Calculated properties

Crystal; Case; Functional; Remark; Result
I4/mmm Pt2Si(112) roughened by a half-monolayer strip of its own atoms between two straight steps; step spacing ≈ 11.2 Å, surface cell area 91 Å²; PBEsol with spin–orbit coupling + Boltzmann transport; the same calculation in r2SCAN missed its lab check on pure metals; "diffuseness 1 - p of electron scattering (share of drift momentum lost, 0 if specular) 0.890; added resistivity times thickness per surface of a thick film (averaged over current directions) 27.71 μΩ cm nm; added resistivity times thickness per surface of a thick film (current along [11-1], parallel to the steps) 21.66 μΩ cm nm; added resistivity times thickness per surface of a thick film (current along [1-10], across the steps) 33.75 μΩ cm nm"
bcc Mo(100) with one surface Mo vacancy per cell; 159 Å² surface supercell; LAK + Boltzmann transport; "the same calculation in r2SCAN missed its lab check; the bare face reconstructs in this cell"; "diffuseness 1 - p of electron scattering (share of drift momentum lost, 0 if specular) 0.740; added resistivity times thickness per surface of a thick film 9.95 μΩ cm nm; diffuse-scattering cross-section per defect 17.0 Å²; rise in resistivity times thickness over the clean surface's, scaled to one defect per nm² 2.28 μΩ cm nm"
fcc Rh(100) roughened by a two-layer-high mound of about one monolayer of its own atoms; 116 Å² surface supercell; r2SCAN + Boltzmann transport; this method missed its lab check; "diffuseness 1 - p of electron scattering (share of drift momentum lost, 0 if specular) 0.962; added resistivity times thickness per surface of a thick film 6.40 μΩ cm nm"
bcc W(110) surface with one Ti adatom per surface cell; 114 Å² surface supercell; LAK + Boltzmann transport; "the same calculation in r2SCAN missed its lab check; a lower electronic state was found but not used"; "diffuseness 1 - p of electron scattering (share of drift momentum lost, 0 if specular) 0.423; added resistivity times thickness per surface of a thick film (averaged over current directions) 6.90 μΩ cm nm; added resistivity times thickness per surface of a thick film (current along [001]) 9.25 μΩ cm nm; added resistivity times thickness per surface of a thick film (current along [1-10]) 4.54 μΩ cm nm; diffuse-scattering cross-section per defect 44.9 Å²; rise in resistivity times thickness over the clean surface's, scaled to one defect per nm² 7.32 μΩ cm nm"
Al-terminated CsCl-type RuAl(100) roughened by a half-monolayer strip of its own atoms between two straight steps; step spacing ≈ 14.9 Å, surface cell area 89 Å²; r2SCAN + Boltzmann transport; this method missed its lab check on pure metals; "diffuseness 1 - p of electron scattering (share of drift momentum lost, 0 if specular) 0.260; added resistivity times thickness per surface of a thick film (averaged over current directions) 2.17 μΩ cm nm; added resistivity times thickness per surface of a thick film (current along [010], parallel to the steps) 0.59 μΩ cm nm; added resistivity times thickness per surface of a thick film (current along [001], across the steps) 3.79 μΩ cm nm"
hcp Ru (0001) facet carrying one F adatom per cell; 101 Å² surface supercell; r2SCAN + Boltzmann transport; this method missed its lab check; "diffuseness 1 - p of electron scattering (share of drift momentum lost, 0 if specular) 0.151; added resistivity times thickness per surface of a thick film 1.08 μΩ cm nm; diffuse-scattering cross-section per defect 11.7 Å²; rise in resistivity times thickness over the clean surface's, scaled to one defect per nm² 0.84 μΩ cm nm"
CsCl-type RhAl(110) with 8.0 H atoms per nm², deposited at random and annealed; mean of 2 samples, 100 Å² surface cell; LAK + Boltzmann transport; "the same calculation in r2SCAN missed its lab check on pure metals; a wider cell would probably scatter more"; "diffuseness 1 - p of electron scattering (share of drift momentum lost, 0 if specular) 0.422; added resistivity times thickness per surface of a thick film (averaged over current directions) 12.35 μΩ cm nm; added resistivity times thickness per surface of a thick film (current along [001]) 15.15 μΩ cm nm; added resistivity times thickness per surface of a thick film (current along [1-10]) 9.65 μΩ cm nm"
C/NiAl(100) (CsCl type, Al termination, 1 adatom/cell); 131 Å² surface supercell; PBEsol + Boltzmann transport; the same calculation in r2SCAN missed its lab check on pure metals; "diffuseness 1 - p of electron scattering (share of drift momentum lost, 0 if specular) 0.420; added resistivity times thickness per surface of a thick film 4.82 μΩ cm nm; diffuse-scattering cross-section per defect 52.1 Å²; rise in resistivity times thickness over the clean surface's, scaled to one defect per nm² 5.98 μΩ cm nm"
Al-terminated θ-CuAl2(110) under a thin melt-quenched TiN layer; layer of 44 atoms per nm², mean of 2 samples, cut with its top layer 1.35 Å above the next (Al) layer, termination variant 1, 163 Å² surface cell; PBEsol + Boltzmann transport; "the same calculation in r2SCAN missed its lab check on pure metals; a learned potential made the layer; so thin a layer can crystallize, which makes the result depend on the cell"; "diffuseness 1 - p of electron scattering (share of drift momentum lost, 0 if specular) 0.924; added resistivity times thickness per surface of a thick film (averaged over current directions) 11.54 μΩ cm nm; added resistivity times thickness per surface of a thick film (current along [001]) 10.76 μΩ cm nm; added resistivity times thickness per surface of a thick film (current along [1-10]) 12.30 μΩ cm nm"
melt-quenched Al2O3 thin film on bcc Mo(100); 50 atoms/nm² layer, averaged over 2 samples, 159 Å² surface cell; PBEsol + Boltzmann transport; "the same calculation in r2SCAN missed its lab check; a learned potential made the layer; the bare face reconstructs in this cell"; "diffuseness 1 - p of electron scattering (share of drift momentum lost, 0 if specular) 0.834; added resistivity times thickness per surface of a thick film 10.22 μΩ cm nm"
hexagonal close-packed ruthenium (10-11) with a thin melt-quenched RuO2 cap layer; overlayer: 43 atoms/nm², samples averaged: 2, as-cut top interlayer distance: 0.34 Å, surface cell: 105 Å²; LAK + Boltzmann transport; "the same calculation in r2SCAN missed its lab check; a learned potential made the layer"; "diffuseness 1 - p of electron scattering (share of drift momentum lost, 0 if specular) 0.865; added resistivity times thickness per surface of a thick film (averaged over current directions) 7.78 μΩ cm nm; added resistivity times thickness per surface of a thick film (current along [1-210]) 7.57 μΩ cm nm; added resistivity times thickness per surface of a thick film (current along [10-1-2]) 7.99 μΩ cm nm"
fluorite AuAl2(110) with 7.8 O atoms per nm², deposited at random and annealed; averaged over 2 independent structures, in-plane cell area 153 Å²; PBEsol with spin–orbit coupling + Boltzmann transport; "the same calculation in r2SCAN missed its lab check on pure metals; the bare face reconstructs in this cell"; "diffuseness 1 - p of electron scattering (share of drift momentum lost, 0 if specular) 0.856; added resistivity times thickness per surface of a thick film (averaged over current directions) 17.07 μΩ cm nm; added resistivity times thickness per surface of a thick film (current along [1-10]) 19.67 μΩ cm nm; added resistivity times thickness per surface of a thick film (current along [001]) 14.45 μΩ cm nm"